We ran LDA on a film, in (110) orientation, of niobium oxide NbO (about 10 Å thick, with W for the outermost Nb) and found that its D(E) averaged from about 0.2 eV below to about 0.2 eV above E_F is 0.637 states/eV per atom.
We ran MS-PBEl on the (001) surface of Pd3AuCu (space group C2/c) (4.5 Å film) and found that its D(E) averaged from about 0.2 eV below to about 0.2 eV above E_F is 1.464 states/eV per atom.
We ran PBEsol on a (001)-oriented surface of barium iridium oxide Ba2IrO4 (space group No. 139) (19.8 Å film) and found that its D(E) averaged from about 0.2 eV below to about 0.2 eV above E_F is 0.519 states/eV per atom.
When a Sc5GeTe5(100) slab (space group No. 12) (18.1 Å film) is calculated with r²SCAN, the D(E) averaged from about 0.2 eV below to about 0.2 eV above E_F is 0.395 states/eV per atom.
We ran PBEsol on a film, in (001) orientation, of Zr3Au2Zn4 intermetallic (about 14 Å thick ({10-11} on the underlying hexagonal axes), with Cu for the outermost Zn) and found that its D(E) averaged from about 0.2 eV below to about 0.2 eV above E_F is 0.631 states/eV per atom.
When PtCu2Al intermetallic (space group No. 119) is calculated with v2-sregTM, the D(E) averaged from about 0.2 eV below to about 0.2 eV above E_F is 0.338 states/eV per atom and the Fermi-surface average of v_F is 7.914 10⁵ m/s.
When a film, in (010) orientation, of Sc6SiSe5 (about 12 Å thick ({110} on the underlying cubic axes), with Fe for the outermost Sc) is calculated with r²SCAN, the D(E) averaged from about 0.2 eV below to about 0.2 eV above E_F is 0.254 states/eV per atom, the degree of spin polarisation around E_F is -68.26 % and the maximum local spin moment is 2.997 Bohr magnetons.
We ran mBEEF on a film, in (010) orientation, of tantalum platinum silicide TaPt2Si3 (about 9 Å thick (on the ordered crystal's own axes), with Hf for the outermost Ta) and found that its D(E) averaged from about 0.2 eV below to about 0.2 eV above E_F is 0.527 states/eV per atom.
When a (100) film of CrP2 (about 7 Å thick) is calculated with PBEsol+SOC, the D(E) averaged from about 0.2 eV below to about 0.2 eV above E_F is 0.571 states/eV per atom.
We ran v2-sregTM on Pt2Ag3 intermetallic (space group No. 139) and found that its D(E) averaged from about 0.2 eV below to about 0.2 eV above E_F is 0.435 states/eV per atom.
We ran HSE06 on the (11-20) surface of HfZrNb2N4 (space group P3m1) (7.6 Å film) and found that its D(E) averaged from about 0.2 eV below to about 0.2 eV above E_F is 0.324 states/eV per atom.
We ran HSE06 on a (10-10)-oriented surface of Co5Pd intermetallic (space group No. 164) (4.4 Å film) (remark: doubtful: the cells may be in different spin or electronic states, so their differences needn't come from the stated change) and found that its D(E) averaged from about 0.2 eV below to about 0.2 eV above E_F is 0.263 states/eV per atom, its degree of spin polarisation around E_F is -3.76 % and its maximum local spin moment is 2.312 Bohr magnetons.
When RbCuFCl2 (space group I4/mcm) is calculated with PBEsol, the D(E) averaged from about 0.2 eV below to about 0.2 eV above E_F is 0.207 states/eV per atom.
When a 2D sheet of NiTeS (space group No. 156) (4 layers) is calculated with LDA, the D(E) averaged from about 0.2 eV below to about 0.2 eV above E_F is 0.478 states/eV per atom.
When the (110) surface of Cr3Pd2 (space group I4/mmm) (3.9 Å film) is calculated with r²SCAN, the D(E) averaged from about 0.2 eV below to about 0.2 eV above E_F is 1.009 states/eV per atom.
When WRhPt (space group I4mm) is calculated with LDA, the D(E) averaged from about 0.2 eV below to about 0.2 eV above E_F is 0.745 states/eV per atom and the Fermi-surface average of v_F is 5.093 10⁵ m/s.